Simulation summary

* Hf2PSe2Cl, nanosheet: DFT (PBE) valence band maximum below the vacuum level 5.2 eV
* α-cristobalite SiO2, (001)-oriented surface, 8.8 Å film: PBE+D3(BJ) (remark: doubtful: it includes the strain energy of another functional's geometry) surface energy γ 2.1 J/m2 [experiment: SiO2 (phase not stated): mean surface energy = 0.3 J/m²]
* NiBr2 in R-3m: HSE03 magnetic moment 0.7 Bohr magnetons per atom
* Fe4SbAs in P4mm, neutral Fe vacancy (next to 4 As, 4 Fe and 1 Sb), 24-atom cell: DFT (PBEsol) DOS near EF (about ±0.4 eV) 1.019 states/eV per atom, near-EF spin polarization -32.46 %, highest spin magnetic moment among all atomic sites 2.432 Bohr magnetons
* cubic MgRbF3, neutral Rb vacancy, 40-atom cell: r2SCAN meta-GGA total spin magnetic moment of the cell 1 Bohr magnetons, highest spin magnetic moment among all atomic sites 0.046 Bohr magnetons
* K2SnGeSb2 in P3m1, Bi substituting for Sn (site 1 of 2), 1 in 8: MACE-MPA-0+D3(BJ) (machine-learned potential) substitutional energy 0.6 eV
* zincblende HgSe, (110)-oriented surface, 4.4 Å film: RPBE (remark: doubtful: it includes the strain energy of another functional's geometry) surface energy γ 0.1 J/m2
* Al2PAs in P3m1, (11-20)-oriented surface, 9.9 Å film: DFT (PBE) valence band maximum below the vacuum level 5.6 eV
* zincblende SnGe, (110)-oriented surface, 8.7 Å film, hydrogen-capped: DFT (PBEsol) computed band gap 0.7 eV
* ScBiSb2Te6, neutral Te vacancy (site 3 of 6) in a sheet, 20-atom cell, from the pure elements: DFT (PBE) (remark: doubtful: it includes the strain energy of another functional's geometry) E_f 1.9 eV
* VHfGe in I4/mmm, (001)-oriented surface, 7.2 Å film: DFT (PBE) vacuum work function 3.2 eV
* Y2TaNbO8 in P1, N substituting for O (site 3 of 8), 1 in 16: DFT (PBE) computed widest band gap in the vicinity of the Fermi level 1.836 eV, computed energy gap between occupied and unoccupied states 0.627 eV
* TiSnPt2S2Se6 in Cm: HSE03 computed band gap 0.6 eV
* HfZrSe4 in I-4m2, (100) surface, 10.5 Å film: DFT (PBEsol) valence band maximum below the vacuum level 5.8 eV
* SnSiGe2 in R3m, neutral Si vacancy, 28-atom cell, from the pure elements: rSCAN (remark: doubtful: it includes the strain energy of another functional's geometry) E_f 1.3 eV
* AgYTe2 in P-421m, (100)-oriented surface, 10.4 Å film: DFT (PBEsol) surface energy γ 0.5 J/m2
* GeSb2Te4 in R3m, nanosheet, 1 layer: rev-vdW-DF2 (remark: doubtful) electron affinity χ 4.9 eV
* rhombohedral TiBaO3, neutral Ba vacancy, under -1.6% of biaxial strain in the (0001) plane, 35-atom cell: DFT (PBE) mean outward displacement of first-shell atoms from the defect site 0.033 Å, largest atomic shift in the host crystal 0.095 Å
* V3S4 in P63/m, (0001) surface, 6.4 Å film: r2SCAN meta-GGA surface energy γ 0.9 J/m2
* GaRu3 in I4/mmm: DFT-LDA DOS near EF (about ±0.2 eV) 1.183 states/eV per atom, mean Fermi speed 3.484 10⁵ m/s
* In2SeS in Pmn21, neutral antisite S on the Se sublattice, 32-atom cell, from the pure elements: PET-OMat-S (machine-learned potential) (remark: doubtful: it relaxed to a cell whose proportions differ from the given one's by over 8%) E_f -0.1 eV
* In4PSb3 in Pmm2, neutral In vacancy (next to 1 P and 3 Sb), 32-atom cell, from the pure elements: LAK (remark: doubtful: it includes the strain energy of another functional's geometry) E_f 2.5 eV
* ZnSn5O6 in Pm, nanosheet, 2 layers: r2SCAN meta-GGA directional harmonic mean hole mass ⟨1/mh*⟩⁻¹ 1.333 m_e
* Na2CdPb in F-43m, neutral Pb-on-Cd antisite, 32-atom cell: r2SCAN meta-GGA mean outward displacement of first-shell atoms from the defect site 0.089 Å, largest atomic shift in the host crystal 0.126 Å